Simulation summary

r2SCAN meta-GGA run on NbSi2C3 in P3m1, trigonal, (11-20) face, 9.4 Å thick layer (remark: doubtful: it includes the strain energy of another functional's geometry) finished: E_surf = 2.05 J m-2
DFT-LDA run on β-Si3N4 in P63/m, (0001) surface, 5.9 Å film (remark: doubtful: it includes the strain energy of another functional's geometry) finished: E_surf = 2.94 J m-2 [experiment: Si3N4 (phase not stated): mean surface energy 1.8 J/m² (clean powder surface)]
WC run on corundum-type V2O3 in R-3c, rhombohedral, (0001) face, 9.6 Å thick layer (remark: doubtful: it includes the strain energy of another functional's geometry) finished: E_surf = 1.78 J m-2
PET-OMat-S (machine-learned potential) run on IrNiSi2 in Pmn21, (100) surface, 3.5 Å film finished: E_surf = 1.69 J m-2